single Au adatom at an A step (with a square microfacet) of Pd(111) by DFT-PBEsol => shortest distance to an Pd atom at the bottom of the step 2.68 Å, q_Bader at the step foot -0.13 e, magnitude of the Hirshfeld spin moment at the step's foot 0.00 μ_B
single W adatom on a single pseudomorphic layer of Pd on Cu(100) by r2SCAN+rVV10 (remark: a lower site may have been missed; probably depends on the cell's size; the added element's arrangement is assumed) => shortest distance to an Pd atom at the transition state of the lowest-barrier hop 2.27 Å, perpendicular height at the transition state for the most favourable hop, referenced to the clean surface's highest atom 1.35 Å, q_Bader at the saddle point of the easiest hop 0.92 e, size of the adatom's Hirshfeld spin moment at the activated state of the easiest hop 1.00 μ_B